DFT results

Formula	Case	Method	Remark	In 1s XPS binding energy shift (initial-state approximation) referenced to the mean of all In sites in the defect-free film [eV]	Initial-state In 1s core-level shift (CLS) from the same atom's binding energy in the pristine structure [eV]
a-InGaZnO (In:Ga:Zn = 2:1:3)	In atom (bonded to 5 O; 3.57 Å from the defect) at an O vacancy (charge 0; the missing O was bonded to 1 In, 2 Ga and 1 Zn; nearest metals Ga at 1.5 Å, In at 1.9 Å, Zn at 2.0 Å, Ga at 2.4 Å and In at 3.2 Å)	DFT-r2SCAN	not checked against measurements; a learned potential made the glass; with the core hole its sign may differ	0.12	-0.04
a-InGaZnO (In:Ga:Zn = 2:2:1)	In atom (bonded to 5 O; 3.95 Å from the defect) at interstitial H (charge -1; as H on metal; nearest metals Zn at 1.8 Å, In at 1.8 Å, Ga at 2.5 Å, Ga at 3.1 Å and In at 3.2 Å)	DFT-r2SCAN	not checked against measurements; a learned potential made the glass; usually not the lowest form at this charge; without the cell's charged background, about 0.2 eV higher per unit of positive charge; with the core hole its sign may differ	0.09	-0.27
amorphous oxide of In and Ga in the atomic ratio 1:1	In atom (with a share of the trapped electrons; neighbours O at 2.10, 2.10 and 2.20 Å; nearest metal Ga at 2.60 Å; 2.92 Å from the defect) at interstitial H (charge -1; as a hydroxyl; nearest metals Ga at 2.5 Å, In at 2.6 Å, In at 2.8 Å, In at 2.9 Å and In at 3.0 Å)	DFT-r2SCAN	not checked against measurements; a learned potential made the glass; metals trap two of the electrons, and in HSE06 such forms are almost never as stable as charge +1; includes a lasting rearrangement of the glass; without the cell's charged background, about 0.2 eV higher per unit of positive charge; with the core hole its sign may differ	-0.06	-0.49
amorphous In-Zn oxide (In:Zn = 5:1)	In atom (bonded to 5 O; to 6 O without the defect; 3.14 Å from the defect) at interstitial H (charge -1; as a hydroxyl; nearest metals In at 2.4 Å, In at 2.6 Å, In at 2.6 Å, In at 2.9 Å and In at 3.0 Å)	DFT-r2SCAN	not checked against measurements; a learned potential made the glass; it may ionize in a larger cell; metals trap two of the electrons, and in HSE06 such forms are almost never as stable as charge +1; includes a lasting rearrangement of the glass; without the cell's charged background, about 0.2 eV higher per unit of positive charge; with the core hole its sign may differ	0.21	0.56